Calculated properties

- clean (-111) face of ZrO2 in the monoclinic phase, surface Zr atom (bonded to 6 O, and to N of the adsorbate; 1.2 Å below the adsorbate-free surface's top heavy atom) beside reacted trisilylamine (split into SiH3 (on O) and H6NSi2 (on Zr)), coverage 0.75 per nm²: HSE06 ΔSCF on r2SCAN+rVV10 geometries (remark: its lab check passed, but had no case like this; other products may be lower; less sure for a transition metal in a compound) core-level Zr 3d5/2 binding-energy shift (relative to the substrate's own line) -0.29 eV
- 4H-CSi, complex formed by a F atom occupying a C lattice site and a B atom occupying a Si lattice site, 4H polytype, charge 0, Cs symmetry, atom: the defect's B, with 3 C as neighbours: DFT (r2SCAN) on-site force constant (stiffest axis, with all other atoms held) 22.8 eV/Å², on-site force constant (middle axis, with all other atoms held) 20.7 eV/Å², on-site force constant (softest axis, with all other atoms held) 14.8 eV/Å²
- H interstitial defect in a low-density amorphous InGaZnO4 network (4.75 g cm⁻³), mean over sites: HISS (remark: a learned potential made the glass; not checked against measurements; leaves out levels buried in the valence band, so may be too shallow; some of its traps are shallow in r2SCAN, and may ionise in a larger cell) filled Kohn-Sham defect level relative to the conduction band minimum (charge -1, as a hydroxyl beside two trapped electrons) -1.35 eV
- beta-N4Si3 (P63/m, no. 176), Ta interstitial defect, charge +2, spin 3/2, about S6 symmetry, nucleus: Si with 4 N at 1.72 to 1.74 Å, 4.55 Å from the atom with the most spin, mean of 6 alike: DD-PBE0 on HSE06 geometries net spin on the atom (in its Voronoi cell) 0.002 electrons
- product complex for the gas-phase ligand-exchange reaction AlF3 + SiH2I2 → AlF2I + SiH2FI, singlet: ωB97X-D3(BJ) entropy at 298 K and 1 bar relative to the separated reactants -144.4 J/(mol K), total Hirshfeld charge on the first reactant's atoms -0.16 e
- C (Fd-3m), Ir on C's site, charge +1, no free-carrier scattering, 1e20 defects/cm³, 300 K, relaxation-time approximation: HSE06 (partly with r2SCAN force constants) + T-matrix and Boltzmann transport (remark: the same calculation in r2SCAN missed its lab check on dopants that give free carriers; from a small supercell, whose images affect the defect strongly) phonon frequency (below which 50% of the heat is carried) 14 THz, phonon mean free path (below which 50% of the heat is carried) 160 nm
- LiPd intermetallic (P-6m2, no. 187), r2SCAN structure: DFT (PBEsol) ballistic conductance per area (across the (0001) plane) 0.258 ×10¹⁵ S/m², ballistic conductance per area (across the (10-10) plane) 0.789 ×10¹⁵ S/m², ballistic conductance per area (across the (11-20) plane) 0.832 ×10¹⁵ S/m², ballistic conductance per area (across the (10-11) plane) 0.707 ×10¹⁵ S/m²
- amorphous In-Ga-Zn oxide (In:Ga:Zn = 4:1:1), Zn atom (bonded to 6 O at 2.05 to 2.33 Å), defect-free, quenched sample 1: HSE06 on r2SCAN geometries (remark: such values missed their lab check; a learned potential made the glass) quadrupole coupling C_Q of ⁶⁷Zn 10.6 MHz
- gas-phase reaction Zr(SH)4 → Zr(SH)3 + SH: r2SCAN-D4//PBE0-D3(BJ) (remark: not checked against measurements) bond dissociation enthalpy at 298 K 370.5 kJ/mol
- dissociative electron ionisation of an isolated OsS3 molecule into OsS2⁺, atomic sulfur and 2 outgoing electrons: B2GP-PLYP-D3(BJ)//ωB97X-D3(BJ) (remark: not checked against measurements; spin-contaminated) thermochemical threshold energy at 0 K 13.74 eV
- uncovered (111) face of copper, O atom (bonded to Mo, and to 2 Cu of the surface) of intact adsorbed MoO2Cl2, coverage 1.14 per nm²: RPBE ΔSCF on r2SCAN+rVV10 geometries (remark: its lab check passed, but had no case like this; partly dissociated, with a bond stretched by over 18%; at best metastable, as a reacted form is lower) core-level O 1s binding energy (from the Fermi level, calibrated to one measured line) 530.21 eV
- uncovered (110) face of molybdenum, surface Mo atom (bonded to 10 Mo, and to 3 C of the adsorbate; 0.2 Å above the adsorbate-free surface's top heavy atom) beside intact adsorbed hexafluorobutadiene, coverage 0.89 per nm²: r2SCAN on r2SCAN+rVV10 geometries (remark: at best metastable, as a reacted form is lower) Bader charge of Mo (ground state) 0.40 e, Bader charge of Mo (with the core hole, counting its charge) -0.07 e
- CH3C* → CH2C* + H* on the Si-terminated CoSi2(111) surface: RPBE//rev-vdW-DF2 (remark: not checked against measurements) reaction energy (each species adsorbed separately) 0.11 eV
- Ir(211)-mediated conversion of the BOC(CH3)(CHC(CH3)(O)) adsorbate to acetylacetonate and B adspecies, acac: acetylacetonate: harmonic transition-state theory on r2SCAN+rVV10//rev-vdW-DF2 (remark: the same calculation in rev-vdW-DF2 missed its lab check on barriers) log10 of the forward rate constant in s⁻¹ (200 °C) 1.3, log10 of the forward rate constant in s⁻¹ (300 °C) 3.4, log10 of the forward rate constant in s⁻¹ (400 °C) 4.9, log10 of the backward rate constant in s⁻¹ (300 °C, per site at unit coverages) 3.5
- amorphous Ta2O5 with 4.7 OH per nm², carrying the product of O-H* + Ru(EtCp)2 → O-Ru(EtCp)* + EtCpH, H2 adsorbed, 1.27 nm² cell: transition-state theory on rev-vdW-DF2//r2SCAN+rVV10 (remark: not checked against measurements; one patch of a glass that a learned potential made; the adsorbed molecule has a nearly broken bond; the slab has a lower form) Arrhenius activation energy of molecular desorption (250 °C) 0.29 eV, log10 of the rate constant of molecular desorption in s⁻¹ (150 °C) 12.1, log10 of the rate constant of molecular desorption in s⁻¹ (250 °C) 12.8
- Ge–Ge bond scission in the Ge model cluster Ge(GeH3)F2–GeH3 by F⁻(aq), 3 further explicit waters, etchant at 1 mol/L, associative path: ωB97M-V/SMD//B3LYP-D4 (remark: this method missed its lab check) electronic energy of the fourth transition state relative to the separated reactants (H transfer) 62.2 kJ/mol, electronic energy of the product complex relative to the separated reactants -70.3 kJ/mol
- amorphous Al2O3 with 7.2×10¹⁴ OH/cm², reaction C6H5FN* + H* → FC6H4NH2 at a full inhibitor layer of FC6H4NH2 (bound by FC6H4NH2 + OH* → C6H5NF* + H2O; 3.6 per nm²), 1.11 nm² cell: r2SCAN+rVV10 (remark: this method missed its lab check on layers' densities and losses; one patch of a glass that a learned potential made; the slab has a lower form) activation barrier 0.81 eV, reaction energy (to the adsorbed products) 0.17 eV, reaction energy (to the separated products) 1.33 eV, desorption energy of the gaseous product 1.15 eV
- dissociative electron ionisation of an isolated HN3 molecule giving neutral NNN, H⁺ and 2 outgoing electrons, parent molecule: hydrazoic acid: CCSD(T)//ωB97X-D3(BJ) thermochemical threshold energy at 0 K 17.40 eV
- amorphous In-Ga-Zn oxide (In:Ga:Zn = 1:3:6), H atom (neighbours Zn at 1.70 Å (which has 4 O), In at 2.30 Å (4 O); nearest O at 2.31 and 2.46 Å) at interstitial H (charge 0; as H on metal; nearest metals Zn at 1.7 Å, In at 2.3 Å, Zn at 2.5 Å, Ga at 2.6 Å and Ga at 3.2 Å): LAK on r2SCAN geometries (remark: a learned potential made the glass; the structure isn't a minimum in HSE06; this form is never the stable one in HSE06) isotropic ¹H hyperfine coupling 793 MHz, principal ¹H hyperfine value (smallest in size) 791 MHz, principal ¹H hyperfine value (middle in size) 792 MHz, principal ¹H hyperfine value (largest in size) 794 MHz
- nickel silicide NiSi2 (Fm-3m, no. 225), glide by [100] on the (001) slip plane, between atomic planes 1.35 Å apart: PBEsol on r2SCAN geometries (remark: not checked against measurements) unstable stacking fault energy (also relaxed sideways) 1440 mJ/m²
- transition state of the gas-phase oxygen transfer RuO4 + CO → RuO3 + CO2, singlet path: ωB97X-D3(BJ) (remark: spin-contaminated) magnitude of the imaginary frequency 820 cm-1, total Hirshfeld charge on the first reactant's atoms -0.09 e, magnitude of the net spin population on the first reactant's atoms 0.37
- α-quartz O2Si, complex formed by a H interstitial defect and a Ga atom occupying a Si lattice site, net spin 1 μB at charge -1 and 0 μB at charge -2, in a metastable form at charge -2: DD-r2SCAN (remark: it has rearranged away from the named sites; one charge is never the lowest (negative U); the pair isn't bound at some charges; such values missed their lab check) emission width at 0 K (hole capture at charge -2) 0.65 eV
- dissociation of adsorbed AlH(CH3)2I into adsorbed AlH(CH3)2 and an adsorbed I atom on Al-terminated γ-TiAl(110): optB88-vdW//rev-vdW-DF2 (remark: the same calculation in rev-vdW-DF2 missed its lab check; an adsorbate has partly split; only an estimate, as no saddle converged) activation barrier from the adsorbed reactant 0.21 eV
- splitting of Al(CH3)2F* into co-products Al(CH3)F* and CH3* on the (0001) face of ruthenium: harmonic transition-state theory on optB88-vdW//rev-vdW-DF2 (remark: the same calculation in rev-vdW-DF2 missed its lab check on barriers; no saddle, as the path falls straight to the products; a reactant or product has no intact minimum) log10 of the backward rate constant in s⁻¹ (300 °C, per site at unit coverages) 10.3